* RbCa2Cl5(100) slab (space group Immm), 10.5 Å slab: PBEsol ionization energy 6.27 eV
* Cd4ZnSe4Te (space group Cm): PBEsol0 calculated largest eigenvalue gap in the neighborhood of the Fermi level 1.968 eV, calculated energy gap between occupied and unoccupied states 1.968 eV
* NaAgZnSnS4 (space group I-4): WC (remark: doubtful: it includes the strain energy of another functional's geometry) ΔH_mix relative to Ag2ZnSnS4 (I-42m) and Na2ZnSnS4 (I-42m) 1.346 meV per atom
* SrMg2Rh (space group R3m): LDA DOS near E_F (about ±0.4 eV) 0.502 states/eV per atom
* Zr4VCN4 (space group I4mm), (110) surface, 9.0 Å film: r2SCAN+rVV10 (remark: doubtful: it includes the strain energy of another functional's geometry) surface energy per unit area 1.76 J m⁻²
* Zr3Ti3GaSb2 (space group P-62m), Pb-on-Sb substitution, substitution level 1/6: HSE06 DOS near E_F (about ±0.4 eV) 0.375 states/eV per atom
* Ga3NAsSb (space group Imm2): SevenNet-0 (machine-learned potential) mean atomic volume 20.9 Å³ per atom
* SbAs3Te6 (space group P21/m), P-on-As substitution (site 1 of 3), substitution level 1/12: LDA calculated largest eigenvalue gap in the neighborhood of the Fermi level 0.281 eV, calculated energy gap between occupied and unoccupied states 0.281 eV